{"formula": "Ba2NdSbO6", "sg": "R-3, no. 148", "xc": "r²SCAN", "vibrational Helmholtz energy A_vib at 50 K [meV per atom]": 52, "vibrational Helmholtz energy A_vib at 100 K [meV per atom]": 49, "vibrational Helmholtz energy A_vib at 200 K [meV per atom]": 35, "vibrational Helmholtz energy A_vib at 298 K [meV per atom]": 12, "vibrational Helmholtz energy A_vib at 600 K [meV per atom]": -97, "vibrational Helmholtz energy A_vib at 1000 K [meV per atom]": -299}
{"formula": "PtP2S6", "sg": "R3, no. 146", "xc": "r2SCAN+rVV10", "vibrational Helmholtz energy A_vib at 50 K [meV per atom]": 52, "vibrational Helmholtz energy A_vib at 100 K [meV per atom]": 50, "vibrational Helmholtz energy A_vib at 200 K [meV per atom]": 37, "vibrational Helmholtz energy A_vib at 298 K [meV per atom]": 16, "vibrational Helmholtz energy A_vib at 600 K [meV per atom]": -88, "vibrational Helmholtz energy A_vib at 1000 K [meV per atom]": -283}
{"formula": "TlPTeO5", "sg": "P-1, no. 2", "xc": "r²SCAN", "vibrational Helmholtz energy A_vib at 50 K [meV per atom]": 73, "vibrational Helmholtz energy A_vib at 100 K [meV per atom]": 69, "vibrational Helmholtz energy A_vib at 200 K [meV per atom]": 55, "vibrational Helmholtz energy A_vib at 298 K [meV per atom]": 33, "vibrational Helmholtz energy A_vib at 600 K [meV per atom]": -67, "vibrational Helmholtz energy A_vib at 1000 K [meV per atom]": -254}
{"formula": "ZnBr2", "sg": "I41/acd", "xc": "r2SCAN+rVV10", "vibrational Helmholtz energy A_vib at 50 K [meV per atom]": 21, "vibrational Helmholtz energy A_vib at 100 K [meV per atom]": 14, "vibrational Helmholtz energy A_vib at 200 K [meV per atom]": -14, "vibrational Helmholtz energy A_vib at 298 K [meV per atom]": -54, "vibrational Helmholtz energy A_vib at 600 K [meV per atom]": -220, "vibrational Helmholtz energy A_vib at 1000 K [meV per atom]": -499}
{"formula": "gallium sulfide Ga2S3", "sg": "I41md, no. 109", "xc": "r2SCAN+rVV10", "vibrational Helmholtz energy A_vib at 50 K [meV per atom]": 42, "vibrational Helmholtz energy A_vib at 100 K [meV per atom]": 39, "vibrational Helmholtz energy A_vib at 200 K [meV per atom]": 23, "vibrational Helmholtz energy A_vib at 298 K [meV per atom]": -3, "vibrational Helmholtz energy A_vib at 600 K [meV per atom]": -121, "vibrational Helmholtz energy A_vib at 1000 K [meV per atom]": -337}
{"formula": "barium gallium aluminum telluride BaGaAlTe4", "sg": "P4/nbm, no. 125", "xc": "r2SCAN+rVV10", "vibrational Helmholtz energy A_vib at 50 K [meV per atom]": 22, "vibrational Helmholtz energy A_vib at 100 K [meV per atom]": 15, "vibrational Helmholtz energy A_vib at 200 K [meV per atom]": -13, "vibrational Helmholtz energy A_vib at 298 K [meV per atom]": -52, "vibrational Helmholtz energy A_vib at 600 K [meV per atom]": -215, "vibrational Helmholtz energy A_vib at 1000 K [meV per atom]": -491}
{"formula": "Zn2MnSbO6", "sg": "P1, no. 1", "xc": "r2SCAN+U", "vibrational Helmholtz energy A_vib at 50 K [meV per atom]": 66, "vibrational Helmholtz energy A_vib at 100 K [meV per atom]": 64, "vibrational Helmholtz energy A_vib at 200 K [meV per atom]": 56, "vibrational Helmholtz energy A_vib at 298 K [meV per atom]": 40, "vibrational Helmholtz energy A_vib at 600 K [meV per atom]": -46, "vibrational Helmholtz energy A_vib at 1000 K [meV per atom]": -215}
{"formula": "Cu3TaTeS3", "sg": "R3m, no. 160", "xc": "r²SCAN", "vibrational Helmholtz energy A_vib at 50 K [meV per atom]": 34, "vibrational Helmholtz energy A_vib at 100 K [meV per atom]": 30, "vibrational Helmholtz energy A_vib at 200 K [meV per atom]": 10, "vibrational Helmholtz energy A_vib at 298 K [meV per atom]": -19, "vibrational Helmholtz energy A_vib at 600 K [meV per atom]": -153, "vibrational Helmholtz energy A_vib at 1000 K [meV per atom]": -388}
{"formula": "MgZn2TeO6", "sg": "C2/c, no. 15", "xc": "r²SCAN", "vibrational Helmholtz energy A_vib at 50 K [meV per atom]": 69, "vibrational Helmholtz energy A_vib at 100 K [meV per atom]": 68, "vibrational Helmholtz energy A_vib at 200 K [meV per atom]": 59, "vibrational Helmholtz energy A_vib at 298 K [meV per atom]": 42, "vibrational Helmholtz energy A_vib at 600 K [meV per atom]": -43, "vibrational Helmholtz energy A_vib at 1000 K [meV per atom]": -210}
{"formula": "Sc5Sb4Te", "sg": "I4/m", "xc": "r2SCAN+rVV10", "vibrational Helmholtz energy A_vib at 50 K [meV per atom]": 28, "vibrational Helmholtz energy A_vib at 100 K [meV per atom]": 23, "vibrational Helmholtz energy A_vib at 200 K [meV per atom]": 3, "vibrational Helmholtz energy A_vib at 298 K [meV per atom]": -29, "vibrational Helmholtz energy A_vib at 600 K [meV per atom]": -170, "vibrational Helmholtz energy A_vib at 1000 K [meV per atom]": -416}
{"formula": "HgIn4P4S", "sg": "R3m, no. 160", "xc": "r2SCAN+rVV10", "vibrational Helmholtz energy A_vib at 50 K [meV per atom]": 35, "vibrational Helmholtz energy A_vib at 100 K [meV per atom]": 30, "vibrational Helmholtz energy A_vib at 200 K [meV per atom]": 9, "vibrational Helmholtz energy A_vib at 298 K [meV per atom]": -22, "vibrational Helmholtz energy A_vib at 600 K [meV per atom]": -159, "vibrational Helmholtz energy A_vib at 1000 K [meV per atom]": -399}
{"formula": "CuAuSe2S2", "sg": "P21/m, no. 11", "xc": "r²SCAN", "vibrational Helmholtz energy A_vib at 50 K [meV per atom]": 32, "vibrational Helmholtz energy A_vib at 100 K [meV per atom]": 28, "vibrational Helmholtz energy A_vib at 200 K [meV per atom]": 7, "vibrational Helmholtz energy A_vib at 298 K [meV per atom]": -23, "vibrational Helmholtz energy A_vib at 600 K [meV per atom]": -160, "vibrational Helmholtz energy A_vib at 1000 K [meV per atom]": -400}
{"formula": "barium bismuth ruthenium oxide BaBiRuO6", "sg": "P312, no. 149", "xc": "r²SCAN", "vibrational Helmholtz energy A_vib at 50 K [meV per atom]": 60, "vibrational Helmholtz energy A_vib at 100 K [meV per atom]": 57, "vibrational Helmholtz energy A_vib at 200 K [meV per atom]": 45, "vibrational Helmholtz energy A_vib at 298 K [meV per atom]": 25, "vibrational Helmholtz energy A_vib at 600 K [meV per atom]": -74, "vibrational Helmholtz energy A_vib at 1000 K [meV per atom]": -261}
{"formula": "rutile MoO2", "xc": "r2SCAN+U", "vibrational Helmholtz energy A_vib at 50 K [meV per atom]": 69, "vibrational Helmholtz energy A_vib at 100 K [meV per atom]": 68, "vibrational Helmholtz energy A_vib at 200 K [meV per atom]": 62, "vibrational Helmholtz energy A_vib at 298 K [meV per atom]": 48, "vibrational Helmholtz energy A_vib at 600 K [meV per atom]": -28, "vibrational Helmholtz energy A_vib at 1000 K [meV per atom]": -185}
{"formula": "titanium tin oxide Ti3SnO8", "sg": "P2, no. 3", "xc": "r²SCAN", "vibrational Helmholtz energy A_vib at 50 K [meV per atom]": 73, "vibrational Helmholtz energy A_vib at 100 K [meV per atom]": 72, "vibrational Helmholtz energy A_vib at 200 K [meV per atom]": 66, "vibrational Helmholtz energy A_vib at 298 K [meV per atom]": 53, "vibrational Helmholtz energy A_vib at 600 K [meV per atom]": -22, "vibrational Helmholtz energy A_vib at 1000 K [meV per atom]": -176}
{"formula": "chalcopyrite TlCuS2", "xc": "r²SCAN", "vibrational Helmholtz energy A_vib at 50 K [meV per atom]": 30, "vibrational Helmholtz energy A_vib at 100 K [meV per atom]": 25, "vibrational Helmholtz energy A_vib at 200 K [meV per atom]": 2, "vibrational Helmholtz energy A_vib at 298 K [meV per atom]": -30, "vibrational Helmholtz energy A_vib at 600 K [meV per atom]": -174, "vibrational Helmholtz energy A_vib at 1000 K [meV per atom]": -423}